Calculated properties

At the level of a mean-field microkinetic model on optB88-vdW//rev-vdW-DF2 (worse than guessing on published processes), ABC-type thermal Ir ALD on Ir(111) (A = Ir(cod)Cp, B = O2, C = H2) (doses: 10 Pa for 2 s then 100 Pa for 10 s then 100 Pa for 10 s, with 5 s purges, cod: 1,5-cyclooctadiene) (remark: this model missed its lab check; the model has no sink for the precursor's carbon, so any that stays limits growth; no growth of Ir, with solid C favoured; that may be false, as this functional puts deposition too far uphill) shows a net growth per cycle of iridium at a deposition temperature of 200 °C of 0.0056 atoms/nm².